rev-vdW-DF2 gives CH3 adsorbed on Rh(211) precovered with 1.7 (Cp) per nm² (1.78 nm² cell) (remark: the search may have missed a lower arrangement of the layer) a q_ads (Bader) of -0.22 e, a ΔWF on adsorption of -0.07 eV and a top harmonic vibrational frequency of the adsorbed species of 3001 1/cm.
r²SCAN ΔSCF predicts that a Ga atom (with a share of the trapped electrons; neighbours O at 1.87, 1.91 and 1.98 Å; nearest metal Zn at 2.37 Å; 2.91 Å from the defect) at interstitial H (charge -1; as a hydroxyl; nearest metals Zn at 2.3 Å, Zn at 2.4 Å, Zn at 2.4 Å, Zn at 2.7 Å and Ga at 2.9 Å) in amorphous gallium-zinc oxide (1:2 Ga:Zn) (remark: not checked against measurements; a learned potential made the glass; it may ionize in a larger cell; metals trap two of the electrons, and in HSE06 such forms are almost never as stable as charge +1; includes a lasting rearrangement of the glass; without the cell's charged background, about 0.2 eV higher per unit of positive charge) has a ΔBE(Ga 2p) relative to the Ga mean in the defect-free film of -0.84 eV.
r2SCAN predicts that cleavage through a sheet of Cu on Ru sites in the (0001) plane of Ru (P63/mmc, No. 194) (Γ_Cu = 7.9 nm⁻² (1 per 2 primitive 2D cells), cell charge q = 0, cleaved between atomic planes spaced by 2.13 Å) (remark: r2SCAN probably overstates the clean faces' magnetism) has a largest site magnetic moment with the two halves moved rigidly far apart of 0.93 μB.
HSE06 gives a Ru(Ti) center in antiferrodistortive O3SrTi (charge +1, spin 3/2, about C1 symmetry, nucleus: O with 1 Ru at 1.95 Å, 1 Ti at 1.98 Å and 2 Sr at 2.68 to 2.69 Å, 1.95 Å from the atom with the most spin) (remark: some of the distortion may be the host's own) a ¹⁷O isotropic hyperfine coupling constant of -2.00 MHz, an anisotropic ¹⁷O hyperfine coupling constant b (A∥ = a + 2b) of 3.40 MHz, a ¹⁷O CQ of -4.19 MHz, an EFG asymmetry parameter η of 0.02, a Voronoi spin population of the atom of 0.113 electrons and a site-projected net spin of s character (PAW sphere) of 0.001 electrons.
r²SCAN+rVV10 with HSE06 band edges predicts that a Ti(i) center in sphalerite-type CdTe (at the chemical-potential limit giving the lowest formation energy, Δμ(Ti) = -0.69 eV (elemental reference)) (remark: a lower state may be missing; not checked against measurements) has a formation energy in the +2 charge state with the Fermi level at the valence band maximum of -0.09 eV, a formation energy in the +1 charge state with the Fermi level at the valence band maximum of 0.91 eV and a defect formation enthalpy with the Fermi energy at midgap of 1.49 eV.
RPBE//r²SCAN+rVV10 gives the etch step (*N)(*O)2SiF + HF(g) → (*O)2SiF2 + *NH (HF breaking the Si-N back bond) on amorphous Si2N2O with 1.7 NH2, 3.4 OH and 3.4 NH per nm² (at the Si that starts bonded to F at 1.59, O at 1.62, O at 1.62 and N at 1.70 Å, whose 1.70 Å bond breaks, 1.18 nm² cell) (remark: r2SCAN+rVV10 missed its lab check on barriers; its edge-sharing tetrahedra may be unusually reactive; one patch of a glass that a learned potential made; one site of one small amorphous model; the surface is metastable, as it has a lower form) an Ea (from the adsorbed state) of 1.57 eV, a transition-state energy relative to the separated reactants of 1.09 eV and a reverse barrier height (from an intermediate state) of 1.41 eV.
r²SCAN on HSE06 geometries gives a Sb(N) center in wurtzite AlN (P63mc, No. 186) (charge +2, spin 1, about Cs symmetry, nucleus: N with 4 Al at 1.87 to 1.90 Å, 3.04 Å from the atom with the most spin) (remark: in a test radical the isotropic part was over 25% off the all-electron value) a ¹⁴N isotropic hyperfine coupling constant of 5.53 MHz and an axial part b of the ¹⁴N hyperfine interaction (A∥ = a_iso + 2b) of 1.92 MHz.
r²SCAN+rVV10 predicts that the reaction B-N + HBr → B-Br + H-N of one molecule with one B-N bond in a-BN (sp²) (one bond chosen for a low-lying TS, d(B–N) = 1.44 Å, ∠B–N–B = 106° and 112° from this bond, 3 N on the attacked B, 3 B on the leaving N) (remark: this method missed its lab check on reaction energies; the glass is a bond-switching model; the molecule falls apart with no barrier; the attacked bond doesn't fully break) has a ΔG_rxn (25 °C, each gas at 1 bar) of -0.62 eV, a ΔG_rxn (400 °C, each gas at 1 bar) of -0.03 eV and a ΔG_rxn (900 °C, each gas at 1 bar) of 0.73 eV.